Computed values

When Al6C3N2 in R-3m (+1% uniaxial strain along [1-100]) is calculated with r2SCAN meta-GGA, the energy relative to the unstrained cell is 0.858 meV/atom and the uniaxial stress, positive in tension is 2.748 GPa. When Ga3B2SbN3As3 in P31m is calculated with r2SCAN meta-GGA, the volume is 14.9 Å³ per atom. We ran r²SCAN+D4 on Cu2InAlO4 in P2/m (+1% biaxial strain in the (100) plane, other dimensions held) (remark: doubtful) and found that its hole mass (harmonic mean over directions) is 1.212 m_e. We ran HSE06 hybrid DFT on epsilon-TaN in P-62m (+1% uniaxial strain along [1-100]) (remark: doubtful: the average over energy may be far from the value at the Fermi level itself, and can even change the other way) and found that its density of states within about 0.2 eV of the Fermi level is 0.065 states/eV per atom. When C4H6N2Se4 in P-1 (at 1 GPa) is calculated with rVV10, the electron effective mass is 0.84 electron masses. We ran DD-r²SCANH on Sc2GeO5 in C2/c and found that its calculated band gap is 7.54 eV. We ran HSE06 hybrid DFT on In8AlGaP6Sb4 in C2 (+3% shear strain between [100] and [010]) and found that its mean distance to the nearest neighbour is 2.593 Å, its shortest distance from Sb to its first shell of neighbours is 2.625 Å and its longest distance from Sb to its first shell of neighbours is 2.785 Å. We ran r2SCAN meta-GGA on InCd2NaS4 in Amm2 and found that its median energy of the optical transitions is 6.035 eV and its energy relative to the I-42m order is 76.43 meV/atom.